compound, space group, case, theory, result, measured
hexagonal IrB (iridium boride), "P-6m2, no. 187", "carbon dopant on a boron site, 1 out of 18", r2SCAN, "cell parameter a 3.038 Å; c-axis lattice parameter 2.691 Å; ⟨dNN⟩ (dopant site, 6-fold coordination) 2.182 Å; atomic volume change ΔΩ/Ω0 -0.012 %", -
orthorhombic LiInS2, -, -, HSE06, computed largest gap near EF 3.322 eV; computed ε(lowest unoccupied) − ε(highest occupied) 3.322 eV, band gap = 3.59 eV (298 K)
orthorhombic Al3PAs2 (100) surface, "Cmc21, no. 36", 11.9 Å thick, HSE06, electron affinity (EA) 3.64 eV, -
rock-salt TiN, -, "lanthanum dopant on a titanium site, 1 out of 27", PBEsol, D(E) averaged from about 0.4 eV below to about 0.4 eV above EF 0.392 states/eV per atom, -